{"compound": "A15 Nb3Sb", "system": "at 2 GPa", "method": "HSE06", "density of states within about 0.2 eV of the Fermi level [states/eV per atom]": 0.228}
{"compound": "orthorhombic GaSr2Si3", "space_group": "Pmm2, No. 25", "method": "r2SCAN+SOC", "energy of formation [eV/atom]": -0.46}
{"compound": "monoclinic InCdLiSe3", "space_group": "Cm, No. 8", "method": "r2SCAN+D4", "remark": "doubtful: it includes the strain energy of another functional's geometry", "energy of formation [eV/atom]": -0.93}
{"compound": "orthorhombic TaSi", "space_group": "Cmcm, No. 63", "method": "HSE06", "density of states within about 0.2 eV of the Fermi level [states/eV per atom]": 0.400}
{"compound": "monoclinic AuAg2Na3F6", "space_group": "C2/m, No. 12", "system": "-1.6% biaxial strain in the (001) plane", "method": "PBEsol", "energy relative to the unstrained cell [meV/atom]": 1.213, "mean in-plane stress, positive in tension [GPa]": -0.839}
{"compound": "Sr2Ir2AlSi", "space_group": "P4mm", "method": "LDA", "density of states within about 0.4 eV of the Fermi level [states/eV per atom]": 0.469}
{"compound": "rhombohedral AuNaH2", "space_group": "R-3m, No. 166", "method": "PET-MAD-S 1.6 (machine-learned potential)", "elastic constant C44 [GPa]": 5.79, "Poisson's ratio (Hill average)": 0.373, "longitudinal speed of sound in a polycrystal [km/s]": 2.307, "transverse speed of sound in a polycrystal [km/s]": 1.038, "elastic Debye temperature [K]": 144.0}
{"compound": "PdAuIn2", "space_group": "P4/mmm", "system": "on the lattice of PdNiIn2", "method": "MGGAC", "density of states within about 0.2 eV of the Fermi level [states/eV per atom]": 0.219, "mean Fermi velocity [10⁵ m/s]": 12.46}
{"compound": "hexagonal GaCuNb4C2", "space_group": "P-6m2, No. 187", "method": "PBEsol", "bulk modulus [GPa]": 195}
{"compound": "cubic PtV3N", "space_group": "Pm-3m, No. 221", "method": "PBEsol", "lattice constant a [Å]": 3.888, "density [g/cm³]": 10.23, "mean distance to the nearest neighbour [Å]": 2.105}
{"compound": "monoclinic AuNaF4", "space_group": "C2/m, No. 12", "method": "PBE0", "theoretical band gap [eV]": 5.01}
{"compound": "rhombohedral ordered Cd0.4Hg0.4Zn0.2S", "space_group": "R3m, No. 160", "system": "-0.75% biaxial strain in the (0001) plane", "method": "PET-OMAD-S (machine-learned potential)", "volume [Å³/atom]": 23.6}
{"compound": "monoclinic ordered Cd0.75Zn0.25Se0.75Te0.25", "space_group": "Cm, No. 8", "system": "+0.75% uniaxial strain along [100]", "method": "r2SCAN", "remark": "without LO-TO splitting", "top optical phonon [cm-1]": 192}
{"compound": "orthorhombic ordered Ga0.5Al0.5N", "space_group": "Pmmn, No. 59", "system": "at 2 GPa", "method": "r2SCAN", "lattice constant a [Å]": 2.915, "lattice constant b [Å]": 4.118, "lattice constant c [Å]": 5.840, "density [g/cm³]": 5.909, "mean distance to the nearest neighbour [Å]": 2.032, "shortest distance from Al to its first shell of neighbours [Å]": 2.015}
{"compound": "trigonal LiScSe2", "space_group": "P-3m1, No. 164", "method": "PBEsol", "long-wavelength refractive index (mean over directions)": 3.005}
{"compound": "Sr2K2NiO2S2", "space_group": "I4/mmm", "method": "MACE-MPA-0 (machine-learned potential)", "elastic constant C44 [GPa]": 4.02, "Poisson's ratio (Hill average)": 0.317, "longitudinal speed of sound in a polycrystal [km/s]": 3.643, "transverse speed of sound in a polycrystal [km/s]": 1.884, "elastic Debye temperature [K]": 227.1}
{"compound": "F", "space_group": "R-3m", "method": "PBEsol+D3", "lowest optical phonon at the zone centre (negative if imaginary) [cm⁻¹]": 60.07}
{"compound": "Mg4S2SeTe", "space_group": "Cm", "method": "r2SCAN", "energy of formation [eV/atom]": -1.40}
{"compound": "hexagonal In3P2As", "space_group": "P63mc, No. 186", "method": "r2SCAN", "mean electron mass [m_e]": 0.05}
{"compound": "trigonal TiHf2Se6", "space_group": "P-3m1, No. 164", "system": "on the lattice of Hf2TiS6", "method": "vdW-DF-cx", "density of states within about 0.2 eV of the Fermi level [states/eV per atom]": 0.235}
{"compound": "triclinic PtNa2I4Br2", "space_group": "P-1, No. 2", "method": "HSE06+D3(BJ)", "hole mass (harmonic mean over directions) [m_e]": 0.557, "shear modulus (Hill average) [GPa]": 8.82, "Young's modulus (Hill average) [GPa]": 22.77, "highest zone-centre vibration of the computed cell [cm⁻¹]": 228.8, "energy of mixing from Na2PtI6 and Na2PtBr6 in the R-3 structure [meV/atom]": 7.776, "Poisson's ratio (Hill average)": 0.290}
{"compound": "tetragonal SnZn2SrSi", "space_group": "I4mm, No. 107", "method": "PET-OMat-S (machine-learned potential)", "energy of formation [eV/atom]": -0.29}
{"compound": "Na2ZnSnS4", "space_group": "I-42m", "method": "PBEsol", "volume [Å³/atom]": 24.5}
{"compound": "orthorhombic PtCs2S2", "space_group": "Immm, No. 71", "method": "OFR2", "hole mass (harmonic mean over directions) [m_e]": 1.102}